Calculated properties

InSn<sub>7</sub> [I-42m] | DFT-r2SCAN (remark: without LO-TO splitting) | highest Γ-point phonon frequency 136 cm⁻¹
Ga5P4Sb [Cm] | DFT-HSE06 | frequency of the highest optical mode at Γ in the computed cell 381.0 cm⁻¹
MgInAlO<sub>4</sub> [Imma] | DFT-HSE06 (remark: without LO-TO splitting) | highest Γ-point phonon frequency 678 cm⁻¹
SrMgAgSn<sub>2</sub> [I-4m2], uniaxially strained by +1.5% along [001] | DFT-HSE06 | wavenumber of the lowest-lying optical phonon at the Brillouin zone centre (negative if imaginary) 46.30 cm⁻¹
ordered GeS<sub>0.5</sub>Se<sub>1.5</sub> [C2] | DFT (LDA) (remark: without LO-TO splitting) | highest Γ-point phonon frequency 366 cm⁻¹
Pb<sub>7</sub>Si [P-43m] | DFT-PBEsol | mean atomic volume 38.0 A^3/atom
Mg<sub>2</sub>V<sub>2</sub>O<sub>7</sub> [P-1], uniaxially strained by +0.8% along [100] | DFT-r2SCAN | longest center-to-vertex distance in the Mg coordination polyhedron 2.288 Å | mean ε<sub>trans</sub> -0.322 %
quaternary Heusler TiFeCoAl | vdW-DF2 | ΔE<sub>f</sub> -0.61 eV per atom